Computed values

hybrid DFT (HSE06) run on 4H-SiC [P63mc, #186], Mo_{i} center, 4H polytype, charge +2, spin 1, about Cs symmetry, nucleus: Si with 4 C at 1.76 to 2.04 Å and 1 Mo at 2.24 Å, 2.24 Å from the atom with the most spin, mean of 2 alike (remark: the ground state is unsure; the isotropic part lacks core polarization) finished: isotropic hyperfine constant a(²⁹Si) = 16.1 MHz, anisotropic part b of the silicon-29 hyperfine interaction (where A∥ = a + 2b) = 1.07 MHz
hybrid DFT (HSE06) run on beta-Si3N4, Ti_{Si}–C_{Si}, charge -1, spin 1/2, about Cs symmetry, nucleus: Si with 4 N at 1.73 to 1.74 Å, 4.74 Å from the atom with the most spin (remark: the isotropic part lacks core polarization) finished: isotropic hyperfine constant a(²⁹Si) = -3.78 MHz, anisotropic part b of the silicon-29 hyperfine interaction (where A∥ = a + 2b) = -0.35 MHz
r2SCAN on HSE06 geometries run on diamond cubic Si [Fd-3m], Zn on Si's site next to interstitial Cr, charge 0, spin 2, about Cs symmetry, nucleus: Si with 4 Si at 2.33 to 2.36 Å, 4.86 Å from the atom with the most spin, mean of 2 alike (remark: the isotropic part lacks core polarization) finished: isotropic hyperfine constant a(²⁹Si) = -7.64 MHz, anisotropic part b of the silicon-29 hyperfine interaction (where A∥ = a + 2b) = -0.29 MHz
DD-PBE0 on HSE06 geometries run on alpha-quartz SiO2, S_{O}–C_{Si}, charge -1, spin 1/2, about C1 symmetry, nucleus: Si with 4 O at 1.60 to 1.62 Å, 2.92 Å from the atom with the most spin (remark: a lower, rearranged state exists; the isotropic part lacks core polarization) finished: isotropic hyperfine constant a(²⁹Si) = -29.1 MHz, anisotropic part b of the silicon-29 hyperfine interaction (where A∥ = a + 2b) = -2.88 MHz
hybrid DFT (HSE06) run on zinc-blende Si0.5Ge0.5 [F-43m, #216], Ag_{Si} center, an ordered alloy, charge 0, spin 1/2, about Cs symmetry, nucleus: Si with 4 Ge at 2.38 to 2.40 Å, 4.67 Å from the atom with the most spin, mean of 2 alike (remark: not the lowest state that a search found; not HSE06's ground state; may be spin-contaminated; sensitive to the k-mesh; rough, as it's sensitive to the k-mesh; the isotropic part lacks core polarization) finished: isotropic hyperfine constant a(²⁹Si) = -11.7 MHz, anisotropic part b of the silicon-29 hyperfine interaction (where A∥ = a + 2b) = -3.97 MHz
r2SCAN on HSE06 geometries run on Si2N2O [Cmc21], B on Si's site next to C on N's site, charge -1, spin 1/2, about C1 symmetry, nucleus: Si with 1 O at 1.63 Å and 3 N at 1.70 to 1.74 Å, 4.2 Å from the atom with the most spin (remark: the isotropic part lacks core polarization) finished: isotropic hyperfine constant a(²⁹Si) = -8.54 MHz, anisotropic part b of the silicon-29 hyperfine interaction (where A∥ = a + 2b) = -0.73 MHz
hybrid DFT (HSE06) run on zircon (ZrSiO4), V_{O}–La_{Zr}, charge -2, spin 1/2, about Cs symmetry, nucleus: Si with 3 O at 1.69 to 1.72 Å, 3.03 Å from the atom with the most spin (remark: the isotropic part lacks core polarization) finished: isotropic hyperfine constant a(²⁹Si) = -123 MHz, anisotropic part b of the silicon-29 hyperfine interaction (where A∥ = a + 2b) = -9.14 MHz
PBEsol on HSE06 geometries run on zircon-type HfSiO4, Co_{Hf} center, charge -2, spin 3/2, about Cs symmetry, nucleus: Si with 4 O at 1.60 to 1.63 Å, 3.49 Å from the atom with the most spin (remark: the isotropic part lacks core polarization) finished: isotropic hyperfine constant a(²⁹Si) = -4.21 MHz, anisotropic part b of the silicon-29 hyperfine interaction (where A∥ = a + 2b) = -0.60 MHz